Task: estimate the r²SCAN on r²SCAN+rVV10 geometries result for a surface Mo atom (bonded to 10 Mo, and to N of the adsorbate; 0.1 Å above the adsorbate-free surface's top heavy atom; one of 2 alike) beside the adsorbed product of the step N2H4 → NHNH2* + H* (N2H4 dissociates at a bond to H) on pristine Mo(110) (coverage 0.89 × 10¹⁴ cm⁻²) (remark: the product may have lower forms).
Answer: net Bader charge of the molybdenum atom in the ground state 0.24 e, Mo Bader charge (core-hole state, incl. hole charge) -0.21 e and initial-state ΔBE(Mo 3d5/2) range across like atoms (max − min) 0.05 eV